Calculated properties

[ωB97M-V//ωB97X-D3(BJ)] gaseous CdF, name: cadmium monofluoride: Cd 5s component of the MO hosting the attached electron after geometry relaxation of the anion = 77 %, F 2p component of the MO hosting the attached electron after geometry relaxation of the anion = 13 %, share of the attached electron's orbital in the relaxed anion not accounted for by the isolated atoms' occupied shells = 8 %, RMS radius of the excess-electron orbital in the relaxed anion = 2.0 angstrom